Within HSE06 ΔSCF on r2SCAN+rVV10 geometries, a surface Hf atom (bonded to 5 O and F, and to N of the adsorbate; 3.4 Å below the adsorbate-free surface's top heavy atom) beside intact adsorbed NF3 on amorphous HfO₂ with 6.7 F atoms/nm² (surface concentration Γ = 0.84 nm⁻²) (remark: its lab check passed, but had no case like this; one small patch, and a learned potential made the glass; the surface is metastable, as it has a lower form; at best metastable, as a reacted form is lower; less sure for a transition metal in a compound) is found to have a core-level Hf 4f7/2 binding-energy shift (relative to the substrate's own line) of 0.71 eV.